First-principles data

HSE06 (relaxed in HSE06) gives O_i in a melt-quenched a-InGaZnO4 model, dT/dt = -3 K/ps during the quench (at a site where it rests at charge 0 as a peroxide ion, with O bonded to Zn at 2.08 Å, Ga at 2.20 Å, Zn at 2.21 Å, and O bonded to Ga at 1.93 Å, In at 2.20 Å) (remark: a learned potential made the glass; not checked against measurements, and a related check on crystals missed; the RPA puts such levels lower in energy; one site in one model) a (0/2-) charge transition level below the CBM of 0.75 eV.